rhombohedral PbSnSbBi in R3m, #160, at 1.5 GPa by GGA-PBE (remark: doubtful) -> mean distance to the nearest neighbour 3.127 Å, shortest distance from Bi to its first shell of neighbours 3.202 Å
orthorhombic CoAuSn8 in C222, #21, -3% uniaxial strain along [100], other dimensions held by GGA-PBEsol -> mean distance to the nearest neighbour 2.666 Å, shortest distance from Sn to its first shell of neighbours 2.632 Å, longest distance from Sn to its first shell of neighbours 3.209 Å
zincblende gallium antimonide in F-43m, #216, at 2 GPa by WC -> volume 27.5 Å³ per atom
trigonal aluminum antimonate (AlSbO4) in P3221, #154 by HSE06@PBE -> theoretical smallest direct gap 4.556 eV
monoclinic HfWO5 in Pm, #6 by r²SCAN -> volume 12.9 Å³ per atom
SnSi5 in P3m1 by r²SCAN -> lowest optical phonon at the zone centre (negative if imaginary) 72.32 cm⁻¹
rhombohedral Sc2PbHfO6 in R-3, #148, at 3 GPa by PBEsol+SOC (remark: doubtful) -> electron effective mass 1.23 electron masses
rhombohedral ordered In0.2Ga0.4Al0.4P in R3m, #160 by GGA-PBEsol -> density 3.619 g/cm³, mean distance to the nearest neighbour 2.373 Å, lattice constant a 3.913 Å, lattice constant c 48.07 Å, mean distance from the P site to its 4 nearest neighbours 2.400 Å